First-principles data

With LC-ωPBE-D3(BJ)/SMD//B3LYP-D4, we obtain for the aqueous cleavage of the Si-O bond of SiF2-O in the ring SiF2O(SiH2O)2 (a cluster model of strained SiO2) by H3PO4 (3 further explicit waters, etchant at 1 mol/L, associative path) (remark: this method missed its lab check) a Gibbs free energy of the first intermediate (adduct) relative to the separated reactants at 25 °C of 24.6 kJ/mol.
With r2SCAN-D4/SMD//B3LYP-D4, we obtain for cleavage by H3PO4 in water of the Si–N bond of a corner Si(OH)-NH unit in the silicon nitride cage cluster Si4(NH)6 with its remaining corners capped by H (3 further explicit waters, etchant at 1 mol/L, associative path) (remark: this method missed its lab check) a Gibbs free energy of the first intermediate (adduct) relative to the separated reactants at 25 °C of -34.6 kJ/mol, a ΔG of the second intermediate vs. separated reactants (adduct, 25 °C) of -38.4 kJ/mol, a Gibbs free energy of the second transition state (H transfer) relative to the separated reactants at 25 °C of -41.4 kJ/mol and a G(INT3, adduct) − G(separated reactants) at 25 °C of -42.3 kJ/mol.
With LC-ωPBE-D3(BJ)/SMD//B3LYP-D4, we obtain for Si–O bond cleavage in SiF3-OSiH3 (a cluster model of SiO2) by HF2⁻ in aqueous solution (1 further explicit water, etchant at 1 mol/L, associative path) (remark: this method missed its lab check; with so few waters the separated reactants lie too high, so the etchant seems too reactive) a Gibbs free energy of the first intermediate (adduct) relative to the separated reactants at 25 °C of -17.5 kJ/mol, a free energy of the second transition state (formation of the Si–O bond) relative to the isolated reactants at 25 °C of 6.3 kJ/mol, a ΔG of the second intermediate vs. separated reactants (adduct, 25 °C) of -5.1 kJ/mol, a free energy of TS3 with respect to the isolated reactants at 25 °C for Si–O bond cleavage with 2 hydrogen transfers of 14.8 kJ/mol and a ΔG(separated reactants → product complex) at 25 °C of -26.6 kJ/mol.
With ωB97M-V/C-PCM//B3LYP-D4, we obtain for the Si–Sn oxidation reaction between HO2⁻ and the SiH3–SnH3 molecular cluster model of SiGeSn in aqueous solution (3 further explicit waters, etchant at 1 mol/L, multistep oxidation) (remark: this method missed its lab check) a Gibbs free energy of the first intermediate (adduct) relative to the separated reactants at 25 °C of 9.4 kJ/mol, a Gibbs free energy of the second intermediate (bond cleaved, new group on the central atom) relative to the separated reactants at 25 °C of -25.2 kJ/mol and a ΔG of TS3 relative to separated reactants (Sn–O formation, O–O scission, 25 °C) of 13.4 kJ/mol.
Calculations on the aqueous oxidation of the Si-H bond of Si(SiH3)(CH3)(OH)-H (a cluster model of silicon with carbon) by peracetic acid (3 further explicit waters, etchant at 1 mol/L, multistep oxidation) with r2SCAN-D4/SMD//B3LYP-D4 (remark: this method missed its lab check) yield a Gibbs free energy of the first intermediate (adduct) relative to the separated reactants at 25 °C of 74.1 kJ/mol, a ΔG of the second intermediate vs. separated reactants (adduct, 25 °C) of 43.9 kJ/mol and a Gibbs energy of the third transition state relative to the separated reactants (H-O forms, Si-H breaks, O-O breaks and H transfer, 25 °C) of 64.0 kJ/mol.
With ωB97M-V/SMD//B3LYP-D4, we obtain for the Si–O bond-breaking step in the wet etching of SiO2 (modeled by the Si(OSiH3)(OH)F-OSiH3 cluster) by aqueous HF with H3PO4 (3 further explicit waters, etchant at 1 mol/L, its parts already together, associative path) (remark: this method missed its lab check; a structure keeps a stray imaginary mode) a Gibbs free energy of the first intermediate (adduct) relative to the separated reactants at 25 °C of 25.5 kJ/mol.
With LC-ωPBE-D3(BJ)/SMD//B3LYP-D4, we obtain for the aqueous cleavage of the Si-H bond of SiH(CH3)2-H (a cluster model of hydrogen-rich SiC or SiCO) by F⁻ (3 further explicit waters, etchant at 1 mol/L, associative path) (remark: this method missed its lab check; a structure keeps a stray imaginary mode) a Gibbs free energy of the first intermediate (adduct) relative to the separated reactants at 25 °C of 92.3 kJ/mol.
With PBE0-D3(BJ)/SMD//B3LYP-D4, we obtain for the aqueous cleavage of the Ge-Cl bond of Ge(OH)3-Cl by H3PO4 (3 further explicit waters, etchant at 1 mol/L, associative path) (remark: this method missed its lab check) a Gibbs free energy of the first intermediate (adduct) relative to the separated reactants at 25 °C of -1.6 kJ/mol.